Calculated properties

formula, case, functional, remark, "hydrogen binding energy (> 0 if bound) relative to the interstitial 5.8 Å within Al0.25Ga0.75N, EF at mid-gap of Al0.25Ga0.75N [eV]", "binding energy (bound if positive) versus interstitial H at a depth of 5.8 Å in Al0.25Ga0.75N, Fermi energy at the CBM of Al0.25Ga0.75N [eV]"
Ga vacancy with added H near the interface of Si3N4 on the polar faces of Al0.25Ga0.75N, "3.2 Å into the Al0.25Ga0.75N from interface 1, the metal face, (0001), of Al0.25Ga0.75N against Si3N4", HSE06, one site in one model; not checked against measurements, 2.87, 2.44